Calculations on an O atom (bonded to 3 In and 1 Ga; to 2 In and 1 Ga without the defect; 2.92 Å from the defect) at interstitial H (charge -1; as a hydroxyl; nearest metals In at 2.6 Å, In at 2.6 Å, In at 2.7 Å, Ga at 2.8 Å and In at 2.8 Å) in amorphous multicomponent oxide with In, Ga and Zn cations in a mole ratio of 2:2:1 with DFT (r2SCAN) (remark: not checked against measurements; a learned potential made the glass; it may ionize in a larger cell; metals trap two of the electrons, and in HSE06 such forms are almost never as stable as charge +1; without the cell's charged background, about 0.2 eV higher per unit of positive charge; with the core hole its sign may differ) yield an O 1s binding energy shift without final-state effects, relative to the O average in the defect-free film of 0.60 eV and an initial-state oxygen 1s core-electron binding energy minus that of the same atom without the defect of 0.09 eV.
With a mean-field microkinetic model on r2SCAN+rVV10//rev-vdW-DF2 (worse than guessing on published processes), we obtain for thermal ALD of TaSi2 on Si-terminated TaSi2(10-12) using TaF5 and then Si2H6 (doses: 10 Pa for 2 s then 100 Pa for 10 s, with 5 s purges) (remark: this model missed its lab check; some by-products' volatility is assumed; saturation is unsure, as dense layers rebuild the surface; a dose's limit may be the assumed depth at some temperatures) an ALD window lower temperature limit, 50–400 °C scan of 175 °C and a maximum ALD window temperature in a 50–400 °C scan of 400 °C.
Calculations on perovskite-phase SrTiO3 with Y occupying 1 of the Sr sites and Al occupying 1 of the Ti sites in 8 formula units (one SQS realization, zero-stress geometry, s.g. P1) with DD-PBE0 on r2SCAN+rVV10 geometries (remark: not checked against measurements) yield a theoretical band-gap energy of 3.67 eV.
Calculations on the reaction CHCHCCCH2CHC* + O* → CCHCH2CCCHC* + OH* on Ir(111) with r2SCAN+rVV10//rev-vdW-DF2 (remark: not checked against measurements) yield a ΔE_rxn (species adsorbed separately) of 0.49 eV.
Calculations on the aqueous conversion of [YF2(OH)(H2O)5] (square antiprismatic, singlet) to [YF2(OH)(H2O)4] (capped trigonal prismatic, singlet) (H₂O(l) used to balance the equation) with ωB97M-V/SMD//B3LYP-D4 with 12 explicit outer waters and a learned potential's vibrations (remark: not checked against measurements; unsure by about 10 kJ/mol) yield a ΔG° at 25 °C of 4.0 kJ/mol.
Calculations on N on Si's site in zinc-blende SiGe [F-43m] (an ordered alloy, net spin 1 μB at charge 0 and 0 μB at charge -1, in a metastable form at charge -1) with HISS (remark: the same atoms are lower as another defect; such values missed their lab check) yield a vertical emission energy for radiative capture of an electron by the defect in charge state 0 of 0.15 eV, a vertical optical transition energy for electron ionization at q = -1 of 0.22 eV, a vertical photoluminescence energy for hole capture at charge -1 of 1.13 eV and an optical ionization energy (vertical) for hole detrapping from charge 0 of 1.20 eV.
Calculations on an aluminum substitutional on titanium neighboring an oxygen-site vacancy in rutile TiO2 [P42/mnm] (charge state +2, total spin 1/2, approximate point group C1) with hybrid DFT (HSE06) yield a total spin-up minus spin-down population of the Al atoms of -0.01 electrons, a total spin-up minus spin-down population of the O atoms of 1.04 electrons and a total spin-up minus spin-down population of the Ti atoms of -0.04 electrons.
With rev-vdW-DF2//r2SCAN+rVV10, we obtain for the reaction MeSH → SMe* + H* (by S-H scission; MeSH = methanethiol) on bare Ru(0001) slab (1.01 nm² supercell) (remark: not checked against measurements) a reaction energy with the products still adsorbed, referenced to the separated reactants of -2.89 eV.